WBa4N4Cl2 in P21/m, #11 was studied in r2SCAN+rVV10, where its electron density-of-states effective mass equals 0.76 m₀, its CB effective density of states at 300 K equals 1.7e+19 cm^-3, its ΔE to next CB equals 0.05 eV, its hole mass equals 2.8 m₀, its hole DOS effective mass equals 6.7 m₀ and its VB effective density of states at 300 K equals 4.4e+20 cm^-3. Ag3TeS3Cl in R3m, #160 was studied in r2SCAN+rVV10, where its V/N equals 24.5 A^3/atom. AgLa2 in I4/mmm, #139 was studied in r2SCAN, where its Im ε_inter at ħω = 0.5 eV equals 33, its Im ε_inter at ħω = 0.75 eV equals 41, its Im ε_inter at ħω = 1 eV equals 32, its Im ε_inter at ħω = 1.25 eV equals 33, its Im ε_inter at ħω = 1.5 eV equals 29 and its Im ε_inter at ħω = 2 eV equals 19. Within r2SCAN, Ta5Ge3 in P63/mcm, #193 is found to have a V/N of 16.6 A^3/atom. Within r2SCAN, Ir2La4Ge in I-42d, #122 is found to have a V/N of 27.2 A^3/atom. In2Cu5S7 in C2, #5 was studied in r2SCAN, where its centroid of the occupied S 3p PDOS (E_F = 0) equals -3.58 eV. Mg3AuIn in Pm-3m was studied in r2SCAN, where its E_f equals -0.32 eV per atom. In4Pt in I4/mmm, #139 was studied in r2SCAN, where its unscreened plasma frequency equals 6.71 eV, its Fermi-surface rms average of v_F equals 9.88 ×10⁵ m/s, its interconnect figure of merit ρλ equals 11.2 ×10⁻¹⁶ Ω m², its smallest principal plasma frequency equals 6.70 eV, its ω_p,max equals 6.72 eV and its ρλ product along the best axis equals 11.2 ×10⁻¹⁶ Ω m².